ZrPt3Al2 (P63/mmc), Si substituting for Al, 1 in 12
functional: PBEsol
substitution energy: 0.7 eV

Hg6SeTe5 (P2, monoclinic), I(Te) defect (site 1 of 3), 1/10 substitution
functional: HSE06
remark: doubtful: it includes the strain energy of another functional's geometry
substitution energy: 0.4 eV

LaCu2Bi2S2O4 (C2/m), I substituting for S, 1 in 8
functional: HSE06+D3(BJ)
substitution energy: -0.8 eV

copper mercury aluminum telluride (CuHg2AlTe4) (Pmn2_1, orthorhombic), Sn(Al) defect, 1/4 substitution
functional: r2SCAN+rVV10
remark: doubtful
substitution energy: 1.5 eV